r2SCAN+D3(BJ) run on rhombohedral KClF₆ (R-3, no. 148) finished: average volume per atom = 14 Å³/atom
HSE run on monoclinic WTlOBr₄ (C2/m, no. 12) (remark: doubtful: it includes the strain energy of another functional's geometry) finished: formation energy = -1.0 eV per atom
r²SCAN run on BaSnF6 (R-3m), -1% uniaxial strain along [11-20] finished: unit cell dimension a = 7.526 angstrom, c lattice constant = 7.428 angstrom, volumetric mass density = 5.097 g/cc, mean nearest-neighbor separation = 2.070 angstrom, shortest bond length from Sn to its first coordination sphere = 1.970 angstrom, largest Sn–ligand distance in the first coordination shell = 1.972 angstrom
LDA run on orthorhombic YInN₂ (Pmn2₁, no. 31) (remark: doubtful: it includes the strain energy of another functional's geometry) finished: formation energy = -1.1 eV per atom
r2SCAN+rVV10 run on HfVS2Te2 (P-3m1) finished: magnetization M = 0.2 μ_B/atom
LDA run on PdAl2F6 (Fm-3m) finished: calculated E_gap = 0.0 eV
HISS run on Zr3N2 (R-3m), at 4.5 GPa finished: lowest optical phonon frequency at Γ (imaginary shown as negative) = 120.3 cm-1
optB88-vdW run on Ca4Ir2PdPtZn2 (Cm) finished: density of states within about 0.4 eV of the Fermi energy = 0.375 states/eV per atom
AM05 run on Pb4Sn2S2TeSe3 (C2) (remark: doubtful: the cell and its end members may not have kept one structure) finished: mixing energy relative to Pb₂SnSSe₂ and Pb₂SnSTe₂ in the Imm2 structure = 8.092 meV atom⁻¹
HSE run on hexagonal TiNbC₂ (P-6m2, no. 187) finished: lowest optical phonon frequency at Γ (imaginary shown as negative) = 289.7 cm-1
PET-OMAD-S (machine-learned potential) run on tetragonal CaMg₂NBi (P4/mmm, no. 123) (remark: doubtful: the cell and its end members may not have kept one structure) finished: mixing energy relative to Ca₃NBi and Mg₃NBi in the Pm-3m structure = 10.79 meV atom⁻¹
GGA-PBEsol run on hexagonal ordered Sn₀.₅Ge₀.₅ (P-6m2, no. 187), -3% uniaxial strain along [0001] finished: density of states within about 0.2 eV of the Fermi energy = 0.060 states/eV per atom, strain energy = 9.705 meV atom⁻¹, uniaxial tensile stress (negative in compression) = -3.539 GPa
r2SCAN+rVV10 run on monoclinic SnMoTe₄ (Cm, no. 8) finished: density of states within about 0.2 eV of the Fermi energy = 0.518 states/eV per atom
GGA-PBEsol run on tetragonal Ba₂HfS₄ (I4/mmm, no. 139) finished: optical transition energy (median) = 4.632 eV
HSE run on 3R-cuprous aluminate, -1% biaxial strain in the (11-20) plane finished: calculated Eg^dir = 3.984 eV
r2SCAN+D3(BJ) run on triclinic RbLi₂BiBr₃Cl₃ (P1, no. 1) finished: ε∞ (isotropic average) = 2.927, long-wavelength refractive index n∞ averaged over polarisation directions = 1.711
PET-MAD-S 1.6 (machine-learned potential) run on orthorhombic PtPd₂Ga (Fmmm, no. 69) finished: compression modulus = 168 GPa
DD-r2SCANH run on tetragonal AgTlI₂ (I4/mcm, no. 140), at 4 GPa finished: calculated E_gap = 2.1 eV
rVV10 run on monoclinic RbTaSCl₄ (C2, no. 5) finished: compression modulus = 16 GPa
HSE run on ZB indium phosphide, +2% biaxial strain in the (110) plane, other dimensions held finished: calculated E_gap = 1.0 eV [expt.: unstrained InP (cubic (-43m), F-43m): band gap = 1.35 eV]
PBEsol+DMFT run on Ca2RhPt3 (R-3m) finished: maximum PM-phase persistent d-shell moment = 0.064 Bohr magnetons, max. d-shell μ_inst = 1.123 Bohr magnetons, m*/m_band = 1.058
GGA-PBEsol run on Si3C (C2/m), -1.5% biaxial strain in the (001) plane finished: average volume per atom = 14 Å³/atom
GGA-PBEsol run on tetragonal CaNiZnAl₂ (I4mm, no. 107) finished: volumetric mass density = 4.110 g/cc, mean nearest-neighbor separation = 2.523 angstrom, unit cell dimension a = 4.057 angstrom, c lattice constant = 10.71 angstrom, average Ca-site bond length (16 nearest neighbors) = 3.235 angstrom
GGA-PBEsol run on tetragonal LaAg₄Ga₂ (I4/mmm, no. 139) finished: bulk resistivity at room temperature = 29 μΩ-cm
HSE run on PtPbPO6 (P312) (remark: without LO-TO splitting) finished: highest phonon wavenumber at q = 0 (without LO–TO splitting) = 730 cm-1
r²SCAN run on monoclinic CaAuO₂ (C2/m, no. 12) finished: formation energy = -1.7 eV per atom
GGA-PBEsol run on monoclinic Ag₂InGaF₆ (C2/m, no. 12) (remark: doubtful: two programs disagree under PBEsol) finished: calculated E_gap = 0.4 eV
HSE run on rhombohedral Ra₄AsP₃H₄ (R3m, no. 160) finished: calculated E_gap = 1.7 eV
SevenNet-l3i5 (machine-learned potential) run on rock-salt BaO (Fm-3m) finished: average volume per atom = 22 Å³/atom
GLLB-SC run on orthorhombic strontium hafnate (SrHfO₃) (Cmcm, no. 63), +2% biaxial strain in the (001) plane finished: calculated E_gap = 7.1 eV [expt.: unstrained SrHfO3 (cubic perovskite, Pm-3m): band gap = 6.1 eV]
HSE run on tetragonal InAl₂P₃ (I-4m2, no. 119), at 2 GPa finished: calculated Eg^dir = 2.511 eV
DD-RSH-CAM run on rhombohedral LiYS₂ (R3m, no. 160) finished: calculated Eg^dir = 4.175 eV